Computed values

compound, space group, system, theory, remark, result
Hf2SrBaO6, P4/mmm, P4/mmm atomic arrangement with 67% mixed pairs, MACE-MPA-0 (machine-learned potential), -, atomic volume 14.5 Å^3/atom
Al3P2As, Imm2, -, DFT (r2SCAN), -, atomic volume 21.2 Å^3/atom
trigonal tellurium, -, "(0001) biaxial strain, ε = +2%", MACE-MPA-0+D3(BJ) (machine-learned potential), doubtful: it relaxed to a cell whose proportions differ from the given one's by over 8%, energy difference ΔE with respect to the unstrained lattice 1.905 meV per atom; avg. in-plane stress (+ = tension) 0.413 GPa
W5Ir, Cmmm, at 7.5 GPa, RPBE, -, DOS near E_F (about ±0.2 eV) 0.863 states/eV per atom